Calculated properties

Compound, Case, Method, Remark, Shortest bond from adsorbate W to surface N [Å], "Minimum H-bond length, surface N-H···F (H···acceptor distance) [Å]", Largest change in d(W–F) from the free to the adsorbed molecule [Å]
WF6 adsorbed at the a-Si3N4 surface with 4.3 nm⁻² F and 4.3 nm⁻² NH, 0.86 intact molecules per nm², r2SCAN+rVV10, "one small patch, and a learned potential made the glass; the surface is metastable, as it has a lower form; at best metastable, as a reacted form is lower in r2SCAN+rVV10", 2.28, 2.19, 0.064